Computed values

BaCuScTe3 in Cmcm by DFT-r2SCAN => Frohlich parameter (hole) 0.79, dimensionless Fröhlich coupling strength for conduction electrons 1.0
ordered SiSe<sub>0.5</sub>S<sub>1.5</sub> in Cm, #8 by DFT-r2SCAN => Frohlich parameter (hole) 0.90, dimensionless Fröhlich coupling strength for conduction electrons 0.68
NbRbTe<sub>2</sub> in P-6m2, #187 by DFT-r2SCAN => Frohlich parameter (hole) 0.25, dimensionless Fröhlich coupling strength for conduction electrons 0.38
HgCu<sub>2</sub>SiS<sub>4</sub> in I-42m, #121 by DFT-r2SCAN => Frohlich parameter (hole) 1.1, dimensionless Fröhlich coupling strength for conduction electrons 0.50
In4AsP3 in Amm2 by DFT-r2SCAN => Frohlich parameter (hole) 0.27, dimensionless Fröhlich coupling strength for conduction electrons 0.10
wurtzstannite HgCu<sub>2</sub>GeS<sub>4</sub> by DFT-r2SCAN => Frohlich parameter (hole) 0.68, dimensionless Fröhlich coupling strength for conduction electrons 0.26
FeAl3 in P42/mnm by DFT-r2SCAN => Frohlich parameter (hole) 0.33, dimensionless Fröhlich coupling strength for conduction electrons 0.41
perovskite SnBaO<sub>3</sub> by DFT-r2SCAN => Frohlich parameter (hole) 3.5, dimensionless Fröhlich coupling strength for conduction electrons 1.2
Na3AlP2 in Ibam by DFT-r2SCAN => Frohlich parameter (hole) 3.6, dimensionless Fröhlich coupling strength for conduction electrons 1.7
BaSe<sub>2</sub> in C2/c, #15 by DFT-r2SCAN => Frohlich parameter (hole) 2.8, dimensionless Fröhlich coupling strength for conduction electrons 1.2
ordered Mg<sub>0.5</sub>Zn<sub>0.5</sub>O in Pmc2<sub>1</sub>, #26 by DFT-r2SCAN => Frohlich parameter (hole) 4.0, dimensionless Fröhlich coupling strength for conduction electrons 1.1
Sr2BN2F in Pnma by DFT-r2SCAN => Frohlich parameter (hole) 3.9, dimensionless Fröhlich coupling strength for conduction electrons 2.2
theta-Al<sub>2</sub>O<sub>3</sub> by DFT-r2SCAN => Frohlich parameter (hole) 4.8, dimensionless Fröhlich coupling strength for conduction electrons 1.6
HfLi<sub>2</sub>F<sub>6</sub> in P-31m, #162 by DFT-r2SCAN => Frohlich parameter (hole) 11, dimensionless Fröhlich coupling strength for conduction electrons 11
ordered Ge<sub>0.75</sub>Si<sub>0.25</sub>O<sub>2</sub> in P3<sub>2</sub>21, #154 by DFT-r2SCAN => Frohlich parameter (hole) 11, dimensionless Fröhlich coupling strength for conduction electrons 1.7
ordered Mg<sub>0.125</sub>Zn<sub>0.875</sub>Se in F-43m, #216 by DFT-r2SCAN => Frohlich parameter (hole) 0.95, dimensionless Fröhlich coupling strength for conduction electrons 0.41